Computed values

r²SCAN run on BaNi8P4 (I4/m) finished: magnetic moment per atom = 0.00 Bohr magnetons per atom
r2SCAN+U run on Fe3O4 (Cmcm) finished: enthalpy of formation = -1.56 eV/atom [experimental value: Fe3O4 (magnetite, Fd-3m): formation enthalpy -1117.1 kJ/mol, or -1.654 eV/atom (298 K)]